First-principles data

r²SCAN predicts that a pair made of a magnesium atom occupying a boron lattice site and a silicon atom occupying a boron lattice site (MgB–SiB) in hexagonal BN (experimental lattice constants, q = 0) has a Bader effective charge of an individual N atom at a distance of 1.1 Å from the defect center of -2.23 e, a Bader effective charge of an individual N atom at a distance of 2.0 Å from the defect center of -2.26 e, a Bader effective charge of an individual N atom at a distance of 2.1 Å from the defect center of -2.20 e, a Bader effective charge of an individual B atom at a distance of 2.2 Å from the defect center of 2.22 e, a Bader effective charge of an individual B atom at a distance of 2.3 Å from the defect center of 2.22 e and a Bader effective charge of an individual N atom at a distance of 2.7 Å from the defect center of -2.26 e.

r²SCAN on r²SCAN+rVV10 geometries gives an N atom (bonded to 2 C and Mo, and to Mo of the surface; one of 2 alike) of intact adsorbed Mo(NtBu)2(NMe2)2 on bare Mo(110) (coverage 0.65 per nm²) (remark: at best metastable, as a reacted form is lower) a Bader charge on N in the ground state of -1.24 e, a Bader charge of N with the core hole (hole charge included) of -1.20 e and an adsorbate Bader electron gain in the core-hole state (overstates charge transfer) of 0.69.

r²SCAN on r²SCAN+rVV10 geometries gives a surface N atom (bonded to 4 Si; 1.9 Å below the adsorbate-free surface's top heavy atom) beside intact adsorbed aniline on beta-Si$_3$N$_4$ (10$\bar{1}$0) (clean surface) (0.76 nm⁻² coverage) (remark: at best metastable, as a reacted form is lower; a bond of the surface opens) a Bader charge on N in the ground state of -2.29 e and a Bader charge of N with the core hole (hole charge included) of -1.75 e.

r²SCAN predicts that a pair made of a beryllium atom occupying an aluminum lattice site and a nitrogen vacancy (BeAl–VN) in wurtzite AlN (space group P6$_3$mc, hexagonal) (in the q = 0 charge state) (remark: the vacancy's electrons may be shared out unevenly) has an avg. Bader charge (3 N sites, 2.2 Å from defect center) of -2.42 e, an Al Bader charge averaged over 2 atoms of the type with the lower signed value among 2 types 2.5 Å from the defect center of 1.83 e, a Bader charge of one Al atom 2.5 Å from the defect center (higher value of the 2 types at that distance) of 1.97 e, a Bader effective charge of an individual Al atom at a distance of 2.9 Å from the defect center of 2.40 e, a Bader effective charge of an individual N atom at a distance of 2.9 Å from the defect center of -2.40 e and a Bader effective charge of an individual Al atom at a distance of 3.1 Å from the defect center of 2.40 e.